Computed values

1. hexagonal ErGaO3: r²SCANh (remark: 4f levels left out) calculated lowest direct bandgap 4.61 eV, calculated fundamental gap including spin–orbit effects 4.57 eV
2. Ca1 Nb2 O4 (No. 57): r²SCANh, of the electrons alone, at long wavelengths linear birefringence 1.146, n 2.771